Nb2TiO6 (space group P-3m1) | r²SCAN+rVV10 | total magnetic moment per atom 0.07 Bohr magnetons per atom
Na4Mg2SeS3 (space group Fmm2, no. 42), uniaxially strained by +3% along [010] | PET-OMat-S (machine-learned potential) | volume per atom 26.4 Å^3/atom